Formula; Symmetry; System; Functional; Result
trigonal Hf2Zr3NbN6; P3m1; -; PBEsol; average DOS within approximately ±0.4 eV of the Fermi level 0.285 states/eV per atom
pyrargyrite Ag3SbS3; R3c; bismuth-for-antimony substitution (Bi_Sb), 1 in 4; PBEsol; "lattice parameter a 10.77 angstrom; unit-cell parameter c 8.917 angstrom; ⟨d_NN⟩ (dopant site, 3-fold coordination) 2.609 angstrom; volume change per atom 0.232 %"
NiRhCuAl; Pmm2; (110) surface, 6.4 Å film; PBEsol; average DOS within approximately ±0.2 eV of the Fermi level 0.879 states/eV per atom
orthorhombic InGaAl4P6; C222; neutral lithium interstitial defect (Li_i), 24-atom cell, from the pure elements; PBEsol; defect formation energy 0.30 eV